Simulation summary

With TPSS, we obtain for Cu3PSe4 (space group No. 215) a formation enthalpy of -0.04 eV atom⁻¹.

Calculations on In4As3P (space group No. 8) with BEEF-vdW yield a formation enthalpy of -0.21 eV atom⁻¹.

Calculations on ZrPbTe (space group No. 129) with PBEsol yield a formation enthalpy of -0.53 eV atom⁻¹.

With HSE06, we obtain for MnGa2 (space group No. 123) (remark: doubtful) a formation enthalpy of -0.01 eV atom⁻¹.

With BEEF-vdW, we obtain for Ti2S4Br3Cl (space group No. 1) a formation enthalpy of -1.13 eV atom⁻¹.

Calculations on InGa4P3As2 (space group No. 160) with r2SCAN+rVV10 yield a formation enthalpy of -0.43 eV atom⁻¹.

With PET-OMAD-S (machine-learned potential), we obtain for CaMgPH (space group P4/nmm) a formation enthalpy of -0.79 eV atom⁻¹.

Calculations on SbInSe2 (space group No. 8) with PET-OMAD-S (machine-learned potential) yield a formation enthalpy of -0.26 eV atom⁻¹.